First-principles data

m-HfO2, Te substitutional on O (TeO), at the O site with 3 Hf neighbors (average distance 2.08 Å), spin moment 1 μB in the +1 charge state and 0 μB in the 0 charge state
functional: DD-r²SCAN
remark: it has rearranged away from the named sites; one charge is never the lowest (negative U); such values missed their lab check
emission width at 0 K (electron capture at charge +1): 0.50 eV